First-principles data

Compound & Symmetry & Case & Functional & Remark & Result \\
\hline
Ni16InTi7O32 & P-43m & - & HSE06 hybrid DFT & the magnetic order is undecided & maximum atomic magnetic moment μ_max 1.70 μ_B; magnetization 0.30 T; energy of the lowest non-ferromagnetic order relative to the ferromagnetic state -4 meV per magnetic atom \\
scheelite-type sodium neodymium tungstate & I-4 & (112)-oriented surface & RPBE & - & Ead of H using RPBE 1.15 eV \\
MgGeP2 & I-42d & - & r2SCAN+rVV10 & - & mean atomic volume 21.9 A^3/atom \\
Al2Mg2Ni7Pr & R-3m & - & r2SCAN meta-GGA & - & mean atomic volume 14.1 A^3/atom \\
Cr3Si-type Nb3Pt & - & (221)-oriented surface & r2SCAN meta-GGA & - & surface energy σ 2.65 J m-2 \\
CMn2Tc & Pnma & - & r2SCAN meta-GGA & - & D_calc 8.18 g/cm^3; signed distance to the hull of all other phases (positive above) 86 meV/atom; atomisation energy per atom 5.08 eV atom⁻¹; DOS at EF 0.44 per eV per atom \\
α-germanium monosulfide & - & Sb dopant on a S site & the study of a defect (r2SCAN+rVV10, against HSE06's band edges) & - & defect formation energy at mid-gap under the most favorable growth conditions 1.06 eV \\
ordered Cs0.125Rb0.875Na2SbSe4 & I-42m & (100)-oriented surface & r2SCAN meta-GGA & - & surface energy σ 0.26 J m-2 \\
Bi2O9Si3 & P63/m & (0001)-oriented surface & r2SCAN meta-GGA & - & IP 4.84 eV \\
F9GaTi2 & P-3m1 & - & r2SCAN meta-GGA & with most of the surface rearranged & elongation of the Wulff polyhedron 1; flatness of the Wulff construction 1.27; Wulff area ratio A_{hkl}/A_total for the dominant form 59 %; mean specific surface energy of the Wulff polyhedron 0.312 J m-2; energy of formation of a 5 nm nanocrystal -3.340 eV atom⁻¹; Wadell sphericity of the Wulff polyhedron 0.84 \\
Sc5Se8 & C2/m & - & DFT (PBEsol) & - & mean specific surface energy of the Wulff polyhedron 0.46 J m-2; Wulff area ratio A_{hkl}/A_total for the dominant form 25 %; flatness of the Wulff construction 1.12; elongation of the Wulff polyhedron 1.06; Wadell sphericity of the Wulff polyhedron 0.93; energy of formation of a 5 nm nanocrystal -1.506 eV atom⁻¹ \\
FeGa & R-3m & double counting: fixed, kelvin: 600 & r2SCAN+DMFT at 600 K with a fixed double counting, paramagnetic & - & paramagnetic DMFT band gap 0.0 eV; largest long-lived local moment of the paramagnet along a single axis from dynamical mean-field theory 1.67 μ_B; largest equal-time local moment along one axis in DMFT 2.26 μ_B \\